First-principles data

LiAgPd2F6 (lithium silver palladium fluoride) (R3) by r2SCAN -> Curie temperature 379 K, mean field temperature 599 K, Curie Weiss temperature -632 K, magnon bandwidth 155 meV
CaZn7Al5 (Imm2) by r2SCAN -> mean Bader charge (Ca) 1.34 e, mean Bader charge (Zn) -0.57 e, mean Bader charge (Al) 0.53 e